Calculated properties

With TASK, we obtain for the (100) surface of CaBe2N2 (space group I4/mcm) (8.3 Å film) an ionization energy of 4.90 eV.
With DFT-HSE06, we obtain for TiSi2C3 (space group Imm2) a V/N of 11.2 Å³/atom.
Calculations on the (100) surface of ZnTiO3 (space group P-1) (slab thickness = 9.9 Å) with DFT-HSE06 yield a CBM depth below vacuum of 2.47 eV.
With DFT-r2SCAN, we obtain for the point defect Pb_Ge^{0} (site 2 of 3) in PbGe4O9 (space group C2) (supercell of 28 atoms) a theoretical largest eigenvalue gap in the neighborhood of the Fermi level of 3.213 eV and a theoretical energy gap between occupied and unoccupied states of 3.213 eV.